DFT results

## bare W(110) slab, reacted AlMe2Cl (split into C2H6Al (on W) and Cl (on W)), surface concentration Γ = 0.88 nm⁻²
r²SCAN on r²SCAN+rVV10 geometries results
remark: other products may be lower
work function with the adsorbate: 4.49 eV

## bare Cu(111) slab, adsorbed atomic H, surface concentration Γ = 1.14 nm⁻²
r²SCAN on r²SCAN+rVV10 geometries results
work function with the adsorbate: 4.84 eV

## Ru(0001) slab with H adatoms in threefold fcc sites at full monolayer coverage, reacted Co(CO)3(NO) (turned into C3HCoNO4 (with H from the slab, on H and Ru)), surface concentration Γ = 0.99 nm⁻²
r²SCAN on r²SCAN+rVV10 geometries results
remark: other products may be lower
work function with the adsorbate: 4.77 eV

## distorted, bare (100) slab of cubic TaN, reacted Si2H6 (split into 2 × SiH3 (on Ta)), surface concentration Γ = 0.65 nm⁻²
r²SCAN on r²SCAN+rVV10 geometries results
remark: the thin slab distorts; the surface is metastable, as it has a lower form; other products may be lower
work function with the adsorbate: 3.70 eV

## Si-terminated bare CoSi2(111) surface (outermost trilayer Si-Co-Si), intact adsorbed acetylacetone (enol), surface concentration Γ = 0.91 nm⁻²
r²SCAN on r²SCAN+rVV10 geometries results
work function with the adsorbate: 4.22 eV

## bare Ir(111) slab, reacted BCl3 (split into BCl2 (on Ir) and Cl (on Ir)), surface concentration Γ = 0.98 nm⁻²
r²SCAN on r²SCAN+rVV10 geometries results
remark: other products may be lower
work function with the adsorbate: 5.30 eV

## pristine NiAl (110) facet, reacted SF4 (split into S (on Al and Ni), 2 × F (on Al and Ni) and 2 × F (on Al)), surface concentration Γ = 1.08 nm⁻²
r²SCAN on r²SCAN+rVV10 geometries results
remark: other products may be lower
work function with the adsorbate: 5.41 eV

## pristine TiN (100) facet, intact adsorbed Hf(OMe)4, surface concentration Γ = 0.86 nm⁻²
r²SCAN on r²SCAN+rVV10 geometries results
work function with the adsorbate: 2.13 eV

## Mo(110), with half a layer of O in threefold hollows (2×1), intact adsorbed 1,3-dimethylimidazol-2-ylidene, coverage 0.89 per nm²
r²SCAN on r²SCAN+rVV10 geometries results
work function with the adsorbate: 3.42 eV

## pristine RuAl (110) facet, intact adsorbed SiCl4, surface concentration Γ = 1.00 nm⁻²
r²SCAN on r²SCAN+rVV10 geometries results
remark: at best metastable, as a reacted form is lower
work function with the adsorbate: 4.08 eV

## bare Rh(111), intact adsorbed N2O, coverage 1.01 per nm²
r²SCAN on r²SCAN+rVV10 geometries results
remark: at best metastable, as a reacted form is lower
work function with the adsorbate: 5.59 eV

## bare C54-TiSi2(001), reacted SiH2(NHtBu)2 (split into C8H21N2Si (on Si and Ti) and H (on Si)), coverage 0.64 per nm²
r²SCAN on r²SCAN+rVV10 geometries results
remark: the thin slab distorts; the surface is metastable, as it has a lower form; other products may be lower
work function with the adsorbate: 3.03 eV